Calculated properties

## zincblende Ge$_{0.5}$Si$_{0.5}$, point defect $\mathrm{Li_{i}}$, ordered model, charge +1, no free-carrier scattering, 1e20 defects/cm³, 300 K, relaxation-time approximation
HSE06 (partly with r2SCAN force constants) + T-matrix and Boltzmann transport results
remark: the same calculation in r2SCAN missed its lab check on dopants that give free carriers; the real, disordered material conducts heat much less well
phonon frequency (below which 50% of the heat is carried): 1.9 THz
phonon mean free path (below which 50% of the heat is carried): 1000 nm

## alpha-Al2O3 (space group R-3c), W on Al's site, neutral, 3 unpaired electrons, 1e20 defects/cm³, 300 K, relaxation-time approximation
r2SCAN + T-matrix and Boltzmann transport results
remark: this method missed its lab check; leaves out scattering by the defect's spin or reorientation; may not be converged in the phonon mesh
phonon frequency (below which 50% of the heat is carried): 5.4 THz
phonon mean free path (below which 50% of the heat is carried): 27 nm